Calculated properties

At the MACE-MPA-0 (machine-learned potential) level, a neutral S-on-Se antisite in Bi4SeS2 (space group R-3m) (28-atom cell, from the pure elements) (remark: doubtful: it includes the strain energy of another functional's geometry) shows a defect formation energy of 0.05 eV.
At the DFT-r2SCAN level, a neutral Ba vacancy (next to 4 Ba and 4 Sr) in Ba3Sr (space group Cmcm) (32-atom cell, Sr-rich) shows a defect formation energy of 1.14 eV.
According to DFT-HSE06, a neutral carbon vacancy (site 2 of 5) in trigonal TiMo2Si2C5 (space group P3m1) (40-atom host supercell, chemical potentials taken from the elemental phases) (remark: doubtful: it includes the strain energy of another functional's geometry) has a defect formation energy of 0.73 eV.
At the MACE-MPA-0 (machine-learned potential) level, a neutral molybdenum vacancy (next to 2 S) in orthorhombic WMo3S4Te4 (space group Pmm2) (24-atom host supercell, chemical potentials taken from the elemental phases) (remark: doubtful: it includes the strain energy of another functional's geometry) shows a defect formation energy of 2.96 eV.
At the DFT-PBEsol level, a neutral zinc-on-cadmium antisite (site 1 of 3) in monoclinic MgCd3ZnTe5 (space group Cm) (30-atom host supercell, chemical potentials taken from the elemental phases) (remark: doubtful) shows a defect formation energy of -0.02 eV.
At the DFT-r2SCAN level, a neutral magnesium vacancy in cubic MgY3C (space group Pm-3m) (40-atom host supercell, chemical potentials taken from the elemental phases) shows a defect formation energy of 1.50 eV.
According to r²SCAN+rVV10, a neutral gallium vacancy (site 3 of 3) in monoclinic ordered In0.375Ga0.625N (space group Cm) (32-atom host supercell, chemical potentials taken from the elemental phases) (remark: doubtful: it includes the strain energy of another functional's geometry) has a defect formation energy of 7.45 eV.
According to DFT-HSE06, a neutral titanium vacancy (site 1 of 2) in rhombohedral Hf3Ti4TaN8 (space group R-3m) (32-atom host supercell, chemical potentials taken from the elemental phases) (remark: doubtful: it includes the strain energy of another functional's geometry) has a defect formation energy of 1.77 eV.